SnSi7 in Cm by DFT (LDA) (remark: doubtful: the gap is so narrow that the bands may be crossed or inverted) → computed minimum direct energy gap 0.380 eV
ZrHfSe4 in P-4m2 by optB88-vdW → computed minimum direct energy gap 0.478 eV
BaTiO3 in Amm2 by DFT-HSE06 → computed minimum direct energy gap 3.908 eV; vs measured: BaTiO3 (tetragonal, P4mm): smallest direct gap 3.13 eV (single crystal, 298 K, from k^2 extrapolation, optical absorption edge)
YScAlN3 in P3m1 by PW91 → computed minimum direct energy gap 1.545 eV